{"compound": "SiO2 on 4H-SiC(11-20)", "system": "added Si atom (bonded to 1 C at 1.98 Å and 3 Si at 2.18 to 2.32 Å; 2.0 Å into the 4H-SiC from the interface) at Si on C's site (charge 0; 2.0 Å into the 4H-SiC from the interface) in a stack", "method": "PBEsol ΔSCF on HSE06 geometries", "remark": "atoms' shifts narrowly missed their lab check; one small model of the interface; the frozen core made Si's shifts 12% too large in test molecules", "ΔBE(Si 2p) vs. the interior average of defect-free 4H-SiC [eV]": -1.59, "ΔE_init(Si 2p) relative to the mean binding energy inside defect-free 4H-SiC [eV]": -1.23, "final-state (FS) part of the silicon 2p photoemission line shift from the interior average of the 4H-SiC in the absence of the defect [eV]": -0.36}
{"compound": "the aqueous oxidation of the Si-Ge bond of SiF3-Ge(SiH3)3 (a cluster model of SiGe) by HO2⁻", "system": "3 further explicit waters, etchant at 1 mol/L, multistep oxidation", "method": "B3LYP-D4/C-PCM", "remark": "this method missed its lab check; ωB97M-V's barriers for Ge and SiGe are far above those from measured etch rates", "Gibbs energy change at 25 °C on going from the structure at the foot of the ωB97M-V barrier to the one at its top [kJ mol⁻¹]": 18.5}
{"compound": "bare TiN (100) substrate", "system": "surface N atom (bonded to 5 Ti, and to Mo of the adsorbate; level with the adsorbate-free surface's top heavy atom) beside intact adsorbed MoOCl4, surface concentration Γ = 0.86 nm⁻²", "method": "r²SCAN+rVV10", "remark": "partly dissociated, with a bond stretched by over 18%; may be in another magnetic state", "minimum bond distance r_min(N–Ti) [angstrom]": 2.06, "largest bonded N–Ti distance [angstrom]": 2.18, "substrate–adsorbate bond distance d(N–Mo) [angstrom]": 2.21}
{"compound": "initially bare tetragonal SrTiO3(001), SrO-ended, after adsorbing 0.8 HCl per nm²", "system": "1.21 nm² cell", "method": "r²SCAN+rVV10", "avg. Bader partial charge prior to modification, surface O binding 1 added H [e]": -1.39, "final-state mean Bader charge of surface oxygen bonded to 1 added H [e]": -1.40, "mean length of the intact back bonds to Sr, Ti before the modification (surface O bonded to 1 H of the added atoms) [Å]": 2.547, "mean length of the intact back bonds to Sr, Ti after the modification (surface O bonded to 1 H of the added atoms) [Å]": 2.621}